r2SCAN with semicore states run on amorphous InGaZnO4 (cooled at 3 K/ps), O atom (bonded to 1 In and 2 Ga at 1.80 to 2.25 Å), defect-free, quenched sample 2 (remark: such values missed their lab check; a learned potential made the glass; the sign means little, as η is near 1) finished: quadrupole coupling C_Q of ¹⁷O = 5.40 MHz